formula  symmetry  system  method  remark  E$_f$ [eV]
TaSn2Pt2Se10  P-3m1  neutral Sn-on-Pt antisite, 45-atom cell, from the pure elements  rev-vdW-DF2  doubtful: it includes the strain energy of another functional's geometry  -0.09
Ni$_6$Sb  P4/mmm  neutral Ni vacancy (V$_{\mathrm{Ni}}$) (site 2 of 3), Sb-rich environment, 28 atoms per supercell  r²SCAN+rVV10  -  1.61